Computed values

Ag$_{2}$CdSiS$_{4}$ (Pmn2$_{1}$, No. 31)
functional: DFT (r2SCAN)
r2SCAN-calculated ε$_{inf}$: 5.81